ordered W0.5Mo0.5S2 [Cmm2, #35], two-dimensional (2D) nanosheet, 1 layer / r2SCAN+D3(BJ) / mean nearest-neighbor separation 2.401 Å / thickness between the outermost atoms 3.117 Å / cell length a 3.172 Å / cell length b 5.495 Å
BaAu5 [P6/mmm], (10-10) surface, 4.0 Å film / HISS / work function 4.68 eV
InGa2As2Sb [I-4m2, #119] / SevenNet-l3i5 (machine-learned potential) / formation energy -0.23 eV per atom
Bi5SbTe8S [Cm, #8] / r2SCAN+D4 / hole effective mass (harmonic mean over directions) 0.396 mₑ
InGa3N2As2 [Pm, #6] / BEEF-vdW / density of states N(E) averaged over approximately EF ± 0.4 eV 0.099 states/eV per atom
MgScPd6 [P4/mmm, #123], neutral Sc on the Mg site, 32-atom cell, from the pure elements / DFT (r2SCAN) / E_form -1.70 eV
Ba2SrAu6(10-10) surface [P6/mmm, #191], 7.1 Å film / r2SCAN+SOC (remark: doubtful: it includes the strain energy of another functional's geometry) / surface formation energy 0.76 J/m^2
RhGaSe3 [P21/m] / rVV10 / hole effective mass (harmonic mean over directions) 0.698 mₑ / G_VRH 14.97 GPa / E_Hill 38.39 GPa / Poisson's ratio from the Hill-averaged bulk and shear moduli 0.282
Sc4CBiPb [Cmcm, #63] / hybrid DFT (HSE06) / formation energy -0.82 eV per atom
Sn2Si5C4Ge3 [Cm, #8], P atom occupying a Ge lattice site (next to 4 Si), 16.7% P / DFT (PBEsol) / cell length a 11.81 Å / cell length b 3.340 Å / unit cell dimension c 11.05 Å / average of the 4 shortest interatomic distances from the doping site 2.303 Å / relative variation of the volume per atom -1.507 %
K2AgAuS2(100) surface [C2/m, #12], 12.1 Å film / optB86b-vdW / CBM depth below vacuum 2.17 eV
BaMg2AgGa(100) surface [I4mm, #107], 9.3 Å film / optB88-vdW / work function 3.33 eV
VSn2S4Se2 [C2/m, #12], two-dimensional (2D) nanosheet, 1 layer / r2SCAN+D3(BJ) / work function 6.24 eV
TaNi2Te3 [P21/m, #11], two-dimensional (2D) nanosheet, 1 layer / rVV10 / calculated electronic band gap 0.00 eV
MgIn3Sn2(010) surface [Cmmm, #65], 21.4 Å film / optB88-vdW / work function 4.20 eV
HfSn2GeO8(010) surface [Cmmm, #65], 10.0 Å film / vdW-DF3-opt2 (remark: doubtful: it includes the strain energy of another functional's geometry) / surface formation energy 1.38 J/m^2